DFT results

Crystal; Space group; Case; Functional; Remark; Result
ZrW2Si2; P4/mbm; on the lattice of ZrTa2Si2; HSE06; -; calculated Eg 0.0 eV
trigonal Y2Se2Te; #164; -; HSE06; -; calculated Eg 2.0 eV
CdHg2Zn2Te5; R3m; -; r2SCAN; -; formation energy from the elements -0.4 eV per atom
defect stannite ZnGa2S4; -; -; HISS+SOC; -; maximum phonon frequency at Γ (simulation cell) 383.1 1/cm
tetragonal intermetallic TiV2; #139; -; N12; -; volume per atom 14 Å³ per atom
hexagonal Zn4S3O; #186; -; r2SCAN-L; doubtful: it includes the strain energy of another functional's geometry; enthalpy of mixing ΔH_mix from the P63mc end members ZnO and ZnS 45.00 meV atom⁻¹
monoclinic silver lead selenide Ag2Pb2Se3; #12; -; TM; doubtful: it relaxed to a cell whose proportions differ from the given one's by over 8%; volume per atom 25 Å³ per atom
rhombohedral magnesium lead selenide MgPb4Se5; #160; -; PET-MAD-S 1.6 (machine-learned potential); without LO-TO splitting; ω_max(Γ) 299 1/cm